First-principles data

MnNiCuGe (space group F-43m) was studied in r2SCAN meta-GGA, where its maximum local magnetic moment equals 3.73 μB, its μ$_{0M}$ equals 0.96 T, its absolute value of the spin polarization at E$_F$ equals 4 % and its energy by which FM order is favored over the best competing order equals 53 meV per magnetic atom.